First-principles data

## MgCu4Sn in F-43m, Pb substituting for Sn, 1 in 4
DFT-PBEsol results
density of states within about 0.4 eV of the Fermi level: 0.208 states/eV per atom

## AsCu₃S₄ in P-43m, neutral interstitial K, periodic cell with 32 atoms
DFT-PBEsol results
density of states within about 0.4 eV of the Fermi level: 0.388 states/eV per atom

## GaNi₇P₂ in I4/mmm
DFT (LDA) results
density of states within about 0.4 eV of the Fermi level: 0.544 states/eV per atom

## AgCu2Ga2 in P4/mbm, Pt substituting for Cu, 1 in 12
DFT-PBEsol results
density of states within about 0.4 eV of the Fermi level: 0.220 states/eV per atom